DFT results

harmonic transition-state theory on RPBE//rev-vdW-DF2 run on O₂* → 2 O* on hfac-precovered Ir(111) (1.9 hfac nm⁻²), 1.61 nm² cell, hfac: hexafluoroacetylacetonate (remark: any barrier to entering the layer is left out) finished: log10(sr) at 300 °C, with sr the reactive sticking coefficient without blocking by the layer = -0.6